Calculated properties

* Hf₃TiSe₈, 2D sheet, uniaxially strained in-plane by +0.5%, normal to a shortest lattice vector: hybrid DFT (HSE06) calculated electronic band gap 0.95 eV